Q: What does r²SCAN+rVV10 give for orthorhombic antipolar HfO₂ (space group No. 61, Pbca) containing magnesium on 6.25% and tungsten on 6.25% of its cation sites (zero external stress, random alloy modelled by one Hf₂₈Mg₂W₂O₆₄ SQS) (remark: not checked against measurements)?
A: The shortest edge of the pseudocubic cell is 4.972 Å, the middle edge of the pseudocubic cell is 5.036 Å and the longest edge of the pseudocubic cell is 5.200 Å.

Task: estimate the r²SCAN result for nitrogen-doped polar orthorhombic ZrO₂ (space group Pca2_1), N on 3.12% of anion sites, compensating V_O on 1.56% of O sites (epitaxially constrained to the polar phase's +2% biaxially strained (001) plane, in its own most stable orientation, Zr₃₂O₆₁N₂ cell) (remark: not checked against measurements).
Answer: shortest edge of the pseudocubic cell 5.020 Å, middle edge of the pseudocubic cell 5.176 Å and longest edge of the pseudocubic cell 5.387 Å

Task: estimate the r²SCAN+rVV10 result for monoclinic Hf₀.₇₅Zr₀.₂₅O₂ (P21/c) alloyed with Ti at 3.12% of the metal sites (zero external stress, random alloy modelled by one Hf₂₃Zr₈TiO₆₄ SQS) (remark: not checked against measurements).
Answer: shortest edge of the pseudocubic cell 5.091 Å, middle edge of the pseudocubic cell 5.187 Å and longest edge of the pseudocubic cell 5.263 Å

Q: What does r²SCAN give for Hf₀.₇₅Zr₀.₂₅O₂ + 3.12 at.% Ge (cation basis), orthorhombic Pbca, antipolar (zero external stress, random alloy modelled by one Hf₂₃Zr₈GeO₆₄ SQS) (remark: not checked against measurements)?
A: The shortest edge of the pseudocubic cell is 5.012 Å, the middle edge of the pseudocubic cell is 5.064 Å and the longest edge of the pseudocubic cell is 5.225 Å.

Task: estimate the LDA result for antipolar orthorhombic (Pbca) Hf0.5Zr0.5O2 with Er on 6.25% of the cation sites and compensating vacancies on 1.56% of the O sites (clamped to the polar phase's (111) plane at 0% biaxial strain, in its own lowest orientation, one quasi-random Hf15Zr15Er2O63 cell) (remark: not checked against measurements).
Answer: shortest edge of the pseudocubic cell 4.988 Å, middle edge of the pseudocubic cell 5.045 Å and longest edge of the pseudocubic cell 5.201 Å

Q: What does r²SCAN+rVV10 give for Sr-doped polar orthorhombic Hf₀.₅Zr₀.₅O₂ (Pca2₁) with Sr on 3.12% of cation sites and charge-compensating vacancies on 1.56% of O sites (epitaxial constraint: polar phase (111), biaxial strain -3%, orientation of lowest energy for this phase, 1 SQS, Zr₁₆Hf₁₅SrO₆₃) (remark: not checked against measurements)?
A: The shortest edge of the pseudocubic cell is 5.007 Å, the middle edge of the pseudocubic cell is 5.025 Å and the longest edge of the pseudocubic cell is 5.194 Å.

Task: estimate the r²SCAN result for La-doped polar orthorhombic ZrO₂ (Pca2₁) with La on 6.25% of cation sites and charge-compensating vacancies on 1.56% of O sites (epitaxial constraint: polar phase (001), biaxial strain +3%, orientation of lowest energy for this phase, 1 SQS, Zr₃₀La₂O₆₃) (remark: not checked against measurements).
Answer: shortest edge of the pseudocubic cell 5.022 Å, middle edge of the pseudocubic cell 5.252 Å and longest edge of the pseudocubic cell 5.476 Å

Q: What does r²SCAN give for antipolar orthorhombic (Pbca) Hf0.75Zr0.25O2 with Gd on 12.5% of the cation sites and compensating vacancies on 3.12% of the O sites (stress-free, one quasi-random Hf21Zr7Gd4O62 cell) (remark: not checked against measurements)?
A: The shortest edge of the pseudocubic cell is 5.074 Å, the middle edge of the pseudocubic cell is 5.140 Å and the longest edge of the pseudocubic cell is 5.274 Å.

Task: estimate the GGA-PBEsol result for Y-doped antipolar orthorhombic Pbca HfO₂ with 6.25% Y on the cation sites and 1.56% charge-compensating O vacancies on the O sites (epitaxial constraint: polar phase (111), biaxial strain -3%, orientation of lowest energy for this phase, 1 SQS, Hf₃₀Y₂O₆₃) (remark: not checked against measurements).
Answer: shortest edge of the pseudocubic cell 4.975 Å, middle edge of the pseudocubic cell 5.019 Å and longest edge of the pseudocubic cell 5.162 Å

Q: What does LDA give for Be-doped polar orthorhombic Hf₀.₅Zr₀.₅O₂ (Pca2₁) with Be on 3.12% of cation sites and charge-compensating vacancies on 1.56% of O sites (epitaxial constraint: polar phase (001), biaxial strain -2%, orientation of lowest energy for this phase, 1 SQS, Zr₁₆Hf₁₅BeO₆₃) (remark: not checked against measurements)?
A: The shortest edge of the pseudocubic cell is 4.895 Å, the middle edge of the pseudocubic cell is 5.087 Å and the longest edge of the pseudocubic cell is 5.216 Å.

Q: What does r²SCAN+rVV10 give for Ba,W:Hf₀.₅Zr₀.₅O₂, orthorhombic Pbcn, 3.12% Ba + 3.12% W on cation sites (zero external stress, random alloy modelled by one Hf₁₅Zr₁₅BaWO₆₄ SQS) (remark: not checked against measurements)?
A: The shortest edge of the pseudocubic cell is 4.999 Å, the middle edge of the pseudocubic cell is 5.186 Å and the longest edge of the pseudocubic cell is 5.630 Å.

Q: What does r²SCAN give for antipolar orthorhombic (Pbca) ZrO2 with Al on 6.25% of the cation sites and Ta on 6.25% of the cation sites (clamped to the polar phase's (001) plane at -2% biaxial strain, in its own lowest orientation, one quasi-random Zr28Al2Ta2O64 cell) (remark: not checked against measurements)?
A: The shortest edge of the pseudocubic cell is 4.930 Å, the middle edge of the pseudocubic cell is 5.189 Å and the longest edge of the pseudocubic cell is 5.235 Å.

Task: estimate the r²SCAN+rVV10 result for tetragonal (P42/nmc) HfO2 with Sc on 12.5% of the cation sites and Mo on 6.25% of the cation sites (stress-free, one quasi-random Hf26Sc4Mo2O64 cell) (remark: not checked against measurements; the tetragonal cell is distorted, and is tetragonal only on average).
Answer: shortest edge of the pseudocubic cell 5.046 Å, middle edge of the pseudocubic cell 5.067 Å and longest edge of the pseudocubic cell 5.160 Å

Task: estimate the r²SCAN result for Ba,Mo:HfO₂, orthorhombic Pbcn, 3.12% Ba + 3.12% Mo on cation sites (zero external stress, random alloy modelled by one Hf₃₀BaMoO₆₄ SQS) (remark: not checked against measurements).
Answer: shortest edge of the pseudocubic cell 4.923 Å, middle edge of the pseudocubic cell 5.233 Å and longest edge of the pseudocubic cell 5.749 Å

Task: estimate the HSE result for P42/nmc tetragonal Hf₀.₇₅Zr₀.₂₅O₂ containing 3.12% silicon on the metal sites (zero external stress, random alloy modelled by one Hf₂₃Zr₈SiO₆₄ SQS) (remark: not checked against measurements; the tetragonal cell is distorted, and is tetragonal only on average).
Answer: shortest edge of the pseudocubic cell 5.060 Å, middle edge of the pseudocubic cell 5.080 Å and longest edge of the pseudocubic cell 5.214 Å

Task: estimate the r²SCAN+rVV10 result for Lu-doped antipolar orthorhombic Pbca HfO₂ with 6.25% Lu on the cation sites and 1.56% charge-compensating O vacancies on the O sites (epitaxial constraint: polar phase (001), biaxial strain 0%, orientation of lowest energy for this phase, 1 SQS, Hf₃₀Lu₂O₆₃) (remark: not checked against measurements).
Answer: shortest edge of the pseudocubic cell 5.029 Å, middle edge of the pseudocubic cell 5.059 Å and longest edge of the pseudocubic cell 5.238 Å

Task: estimate the GGA-PBEsol result for P42/nmc-phase ZrO₂ with 3.12% Sr cation substitution, charge-compensated by vacancies on 1.56% of O sites, plus uncompensated vacancies on another 1.56% of O sites (zero external stress, random alloy modelled by one Zr₃₁SrO₆₂ SQS) (remark: not checked against measurements).
Answer: shortest edge of the pseudocubic cell 5.087 Å, middle edge of the pseudocubic cell 5.087 Å and longest edge of the pseudocubic cell 5.170 Å

Q: What does LDA give for Sc-doped polar orthorhombic HfO₂ (Pca2₁) with Sc on 6.25% of cation sites and charge-compensating vacancies on 1.56% of O sites (epitaxial constraint: polar phase (001), biaxial strain +2%, orientation of lowest energy for this phase, 1 SQS, Hf₃₀Sc₂O₆₃) (remark: not checked against measurements)?
A: The shortest edge of the pseudocubic cell is 4.914 Å, the middle edge of the pseudocubic cell is 5.076 Å and the longest edge of the pseudocubic cell is 5.278 Å.

Task: estimate the GGA-PBEsol result for polar orthorhombic (Pca21) HfO2 with Er on 6.25% of the cation sites and compensating vacancies on 1.56% of the O sites (clamped to the polar phase's (111) plane at +2% biaxial strain, in its own lowest orientation, one quasi-random Hf30Er2O63 cell) (remark: not checked against measurements).
Answer: shortest edge of the pseudocubic cell 5.075 Å, middle edge of the pseudocubic cell 5.103 Å and longest edge of the pseudocubic cell 5.281 Å

Q: What does LDA give for Nd-doped antipolar orthorhombic Pbca ZrO₂ with 6.25% Nd on the cation sites and 1.56% charge-compensating O vacancies on the O sites (epitaxial constraint: polar phase (001), biaxial strain 0%, orientation of lowest energy for this phase, 1 SQS, Zr₃₀Nd₂O₆₃) (remark: not checked against measurements)?
A: The shortest edge of the pseudocubic cell is 5.039 Å, the middle edge of the pseudocubic cell is 5.056 Å and the longest edge of the pseudocubic cell is 5.234 Å.

Task: estimate the r²SCAN result for Ga-doped antipolar orthorhombic Pbca Hf₀.₅Zr₀.₅O₂ with 12.5% Ga on the cation sites and 3.12% charge-compensating O vacancies on the O sites (epitaxial constraint: polar phase (111), biaxial strain -2%, orientation of lowest energy for this phase, 1 SQS, Hf₁₄Zr₁₄Ga₄O₆₂) (remark: not checked against measurements).
Answer: shortest edge of the pseudocubic cell 4.988 Å, middle edge of the pseudocubic cell 5.033 Å and longest edge of the pseudocubic cell 5.203 Å

Task: estimate the LDA result for t-Hf₀.₅Zr₀.₅O₂ (space group P42/nmc) co-doped with 6.25% Al and 3.12% Ti on cation sites plus 1.56% compensating V_O per O site (zero external stress, random alloy modelled by one Zr₁₅Hf₁₄Al₂TiO₆₃ SQS) (remark: not checked against measurements; the tetragonal cell is distorted, and is tetragonal only on average).
Answer: shortest edge of the pseudocubic cell 5.007 Å, middle edge of the pseudocubic cell 5.017 Å and longest edge of the pseudocubic cell 5.123 Å

Task: estimate the HSE result for tetragonal (P42/nmc) Hf0.5Zr0.5O2 with Sr on 6.25% of the cation sites and Ta on 12.5% of the cation sites (stress-free, one quasi-random Hf13Zr13Ta4Sr2O64 cell) (remark: not checked against measurements; the tetragonal cell is distorted, and is tetragonal only on average).
Answer: shortest edge of the pseudocubic cell 5.107 Å, middle edge of the pseudocubic cell 5.125 Å and longest edge of the pseudocubic cell 5.166 Å